First-principles data

Task: estimate the PBEsol on r2SCAN+rVV10 geometries result for a vacuum-separated HfO₂ (011) slab containing 8 cation layers and constructed from the monoclinic structure (space group P21/c) (with 1 HF taken up on each face per 37 Å² cell) (remark: not checked against measurements; sensitive to the arrangement of H).
Answer: magnitude of the difference between its faces' vacuum levels 0.00 eV